Computed values

tetragonal F1 N2 Ti2 (I4/mmm, No. 139); PBEsol; calculated bandgap 0.00 eV
rhombohedral Cs2 Hg3 Ni1 O6 (R-3, No. 148), temperature: 300; Boltzmann equation in PET-MAD, on a structure that the potential relaxed and DFT didn't; coherence (tunnelling) conductivity normalised to total κL at 300 K (BTE, MLIP force constants) 10.05 %; proportion of heat-carrying phonon scattering due to 4-phonon interactions at 300 K (Peierls-Boltzmann equation, machine-learning force field) 13.1 %; cutoff MFP giving half of the total lattice thermal conductivity at 300 K by the BTE with a machine-learned force field 14.3 nm; 300 K lattice thermal conductivity (LTC) along a from the Peierls–Boltzmann equation using a machine-learned potential 1.16 W/m-K; MLIP-BTE κl ∥ b at 300 K 1.16 W/m-K; c-axis lattice thermal conductivity at 300 K from the Boltzmann transport equation with a machine-learned potential 2.33 W/m-K